Computed values

crystal	space group	system	method	lattice thermal conductivity (a) [W/(m K)]	lattice thermal conductivity (b) [W/(m K)]	lattice thermal conductivity (c) [W/(m K)]
SrAgF4	C2/m	300 K	DFT (r2SCAN)	2.9	3.0	3.3